| crystal | space group | case | functional | remark | result |
|---|---|---|---|---|---|
| a free-standing (-111) film of 3 cation layers cut from monoclinic (P21/c) Hf0.5Zr0.5O2 | - | Hf and Zr in alternate planes, with 4 H2O taken up on each face per 44 Å² cell | r2SCAN+rVV10 | the same calculation in HSE06 missed its lab check; some molecules are loosely bound and turn easily; sensitive to the arrangement of H; the k-mesh can miss a band edge | bulk-referenced ionization potential (average of the two surfaces) 5.56 eV |
| acid dissociation equilibrium C4H7NO4 ⇌ H⁺ + C4H6NO4⁻ in aqueous solution | - | ligand, in any protonation state: iminodiacetate | r2SCAN-D4/SMD//B3LYP-D4 with 12 explicit outer waters | the method's mean absolute error on like measurements is 2.0 log units | pKa (25 °C) 3.4 |
| intermediate in the gas-phase ligand metathesis MoF6 + TiCl4 → MoClF5 + TiCl3F | - | singlet, with both the old and the new bonds | r2SCAN-D4//ωB97X-D3(BJ) | not checked against measurements | ΔH_298 with respect to the isolated reactants 36.2 kJ/mol |
| gas-phase dissociative electron attachment e⁻ + InMe(OH) → In(OH) + CH3⁻ | - | - | CCSD(T)//ωB97X-D3(BJ) | not checked against measurements | 0 K thermochemical limit for the reaction 0.53 eV |
| TiSi2 | Fddd | stoichiometric crystal, with a the shortest axis and c the longest | PBEsol + transition-state theory with r2SCAN vibrations | the same calculation in r2SCAN missed its lab check on diffusion in compounds; leaves out a mechanism that could be faster; a lower path may exist | diffusion activation energy Q of Ti along [100] for net transport, not tracer diffusion, at 300 °C 5.09 eV; log₁₀(D_a / cm² s⁻¹) for net Ti transport at 100 °C (non-tracer) -68.0; log₁₀(D_a / cm² s⁻¹) for net Ti transport at 300 °C (non-tracer) -44.2; log₁₀(D_a / cm² s⁻¹) for net Ti transport at 400 °C (non-tracer) -37.5 |
| glassy InGaZnO4 | - | O atom (neighbours Ga at 1.81 Å (which has 4 O), Zn at 1.97 Å (4 O), In at 2.08 Å (6 O)), defect-free, quenched sample 6 | r2SCAN ΔSCF | not checked against measurements; a learned potential made the glass | XPS chemical shift ΔE_b of the O 1s level relative to its mean in the defect-free film -0.14 eV |
| Ta2N | P-3m1 | randomly placed Al atoms on Ta sites, 3.0 per 100 lattice sites, or 5% of the Ta sites | LDA on PBEsol geometries | - | g(E_F), electronic density of states per atom at the Fermi level 0.38 states/(eV atom) |
| Sr-site-substituted SrTiO3 in the perovskite structure (5 Ba per 8 f.u.) | - | one quasi-random cell, stress-free, space group Cm | r2SCAN+rVV10 | not checked against measurements | O weight at the valence band maximum (VBM) 0.99; Ti character of the CBM 0.90; O character of the CBM 0.07 |
| (101) surface of α-cristobalite SiO2 with a single-silanol density of 4.9 nm⁻² | - | C atom (bonded to 2 H, C and Al; C-C 1.54 Å, C-Al 2.00 Å; one of 2 alike) of intact adsorbed Al(iBu)3, coverage 0.61 per nm² | HSE06 ΔSCF on r2SCAN+rVV10 geometries | not checked against measurements | core-level C 1s binding-energy shift (relative to C bonded to 2 H, C and Al in gaseous Al(iBu)3) -0.63 eV |
| a free-standing (001) film of 6 cation layers cut from non-polar orthorhombic (Pbcn) ZrO2 | - | indexed on a 5.0 × 5.6 × 5.2 Å cell, with 2 H2O taken up on each face per 28 Å² cell | r2SCAN+rVV10 | the same calculation in HSE06 missed its lab check; the Pbcn crystal isn't quite a minimum; it may have no barrier to the lower form; sensitive to the arrangement of H; only metastable; the k-mesh can miss a band edge | bulk-referenced ionization potential (average of the two surfaces) 6.87 eV |
| metal-ferroelectric-metal stack of (001)-oriented P4mm PbTiO3 and Pt(001) electrodes at zero bias | - | 17 cation planes thick, ending in TiO2, fcc Pt strained to fit the film, abrupt single-domain model | PBEsol with a finer k-mesh on r2SCAN+rVV10 geometries | the same calculation in HSE06 missed its lab check; a band edge may be pinned at the Fermi level | electron barrier Φ_e at the interface with negative bound polarization charge 0.66 eV; n-type Schottky barrier with polarisation pointing towards the interface 0.16 eV; hole SBH at the interface on the tail side of the polarization vector 1.02 eV; depth of the valence-band maximum below the electrode Fermi level (P toward the interface) 1.51 eV |
| bare Mo(110) surface | - | reaction C5H5* + H* → CpH (ligand's removal by adsorbed hydrogen; following CpH → C5H5* + H*), 1.12 nm² cell | r2SCAN+rVV10 | - | E_ZPE(TS) − E_ZPE(initial state) -0.04 eV; ZPE(separated products) − ZPE(initial state) 0.15 eV |
| a-InGaZnO (In:Ga:Zn = 1:2:1) | - | Ga atom (bonded to 5 O at 1.90 to 1.95 Å), defect-free, quenched sample 3 | r2SCAN meta-GGA | such values missed their lab check; a learned potential made the glass | C_Q (e²qQ/h) of ⁷¹Ga 22.7 MHz; quadrupolar asymmetry 0.22 |
| hydroxylated monoclinic HfO2 (-111) facet with 2.3 terminal OH and 2.3 μ-OH groups per nm² | - | C atom (bonded to 3 H, N and Hf) of intact adsorbed Hf(NEtMe)4, coverage 0.76 per nm² | r2SCAN ΔSCF on r2SCAN+rVV10 geometries | not checked against measurements | C 1s CLS (reference: C bound to 3 H and 1 N in gas-phase TEMAHf) -0.93 eV; C 1s initial-state shift vs. C bonded to 3 H and N in TEMAHf vapor 0.32 eV; final-state component of ΔBE(C 1s) vs. C bound to 3 H and N in Hf(NEtMe)4(g) -1.25 eV |
| rock-salt MgO | - | Ca_Mg, neutral | HSE06 (partly with r2SCAN force constants) + T-matrix and Boltzmann transport | the same calculation in r2SCAN missed its lab check | κ_L at room temperature with 1 × 10¹⁷ defects/cm³ 54.9 W m-1 K-1; lattice thermal conductivity (LTC) with 1 × 10^18 defects/cm^3 at room temperature 54.8 W m-1 K-1; lattice thermal conductivity κ_l (300 K, 1e19 defects/cm³) 54.0 W m-1 K-1; lattice heat conductivity for 1 × 10²⁰ defects per cubic centimetre at room temperature 48.6 W m-1 K-1; lattice thermal conductivity (LTC) with 1 × 10^21 defects/cm^3 at room temperature 32.2 W m-1 K-1 |
| quartz-type GeO2 | - | Mg_i | r2SCAN meta-GGA | - | QTAIM charge of the Mg atom with the defect in the +2 charge state 1.77 e; QTAIM charge of the Mg atom with the defect in the 0 charge state 1.77 e |